Calculated properties

formula  space group  system  method  remark  result
Sc2NO(001)  C2/c  8.9 Å thick film  r2SCAN+D3(BJ)  -  average DOS within approximately ±0.2 eV of the Fermi level 0.298 states/eV per atom
monoclinic CaGe2O5  -  indium substitutional on germanium (In_{Ge}) (4-fold site), 1-in-8 replacement  r2SCANh  -  calculated largest energy gap near the Fermi level 2.910 eV; calculated E_LUMO − E_HOMO 0.487 eV; net spin magnetization integrated over the cell 1 Bohr magnetons; largest local magnetic moment (spin contribution) 0.256 Bohr magnetons
W3NbS4Se4  P-6m2  neutral sulfur-site vacancy (V_{S}) (next to 3 W), 36 atoms/cell  GFN1-xTB (tight binding)  doubtful: it relaxed to a cell whose proportions differ from the given one's by over 8%  average DOS within approximately ±0.4 eV of the Fermi level 0.403 states/eV per atom
Ga3ZnCu4Ca2  P-4m2  neutral antisite copper on the gallium sublattice (Cu_{Ga}) (5-fold site), 30-atom supercell, elemental reference states  PBEsol  -  defect formation energy 1.02 eV
Al6CuPd5  P2/m  neutral antisite palladium on the aluminum sublattice (Pd_{Al}) (8-fold site), 24-atom supercell, elemental reference states  r2SCAN  doubtful: it includes the strain energy of another functional's geometry  defect formation energy 0.48 eV
Ga2ZnCuLa  I-4m2  neutral gallium-site vacancy (V_{Ga}), 25-atom supercell, elemental reference states  PBEsol  -  defect formation energy 1.99 eV
cubic Al3Ti  -  cobalt substitutional on titanium (Co_{Ti}), 1-in-8 replacement  r2SCAN  -  ΔE_sub 1.52 eV
Fe4Ti3P4  Immm  molybdenum substitutional on titanium (Mo_{Ti}) (6-fold site), 1-in-9 replacement  PBEsol  -  average DOS within approximately ±0.4 eV of the Fermi level 0.700 states/eV per atom
Pd2CeSi2(100)  I4/mmm  8.3 Å thick film  PBEsol+SOC  -  net spin moment 0.11 μ_B/atom
Sc4Sb2PS  Cmmm  -  vdW-DF3-opt2  -  average DOS within approximately ±0.4 eV of the Fermi level 0.333 states/eV per atom; excess enthalpy over a mechanical mixture of Cmmm Sc4Sb3S and Cmmm Sc4P3S 88.09 meV per atom
AuYbSb(10-10)  P63mc  4.0 Å thick film  r2SCAN  doubtful: the average over energy may be far from the value at the Fermi level itself, and can even change the other way  average DOS within approximately ±0.2 eV of the Fermi level 1.065 states/eV per atom
Rh4Mg8Ca  I4/mmm  -  rev-vdW-DF2  -  heat of formation -0.28 eV/atom
rutile VO2  P42/mnm  -  rev-vdW-DF2  -  average DOS within approximately ±0.4 eV of the Fermi level 0.574 states/eV per atom; spin polarization ratio near the Fermi energy 73.85 %; largest local magnetic moment (spin contribution) 1.016 Bohr magnetons
OsYRa2O6  Fm-3m  potassium substitutional on radium (K_{Ra}), 1-in-8 replacement  r2SCAN  not the ground state  net spin magnetization integrated over the cell 11 Bohr magnetons; largest local magnetic moment (spin contribution) 1.458 Bohr magnetons
Fe6MgGe4  R-3m  -  PBEsol  -  transverse sound velocity vt of the polycrystalline aggregate 2.828 km s⁻¹; θD from the mean sound velocity 405.0 K
TaZrC2(010)  Pmmn  4.6 Å thick film  optB88-vdW  -  calculated bandgap 0.00 eV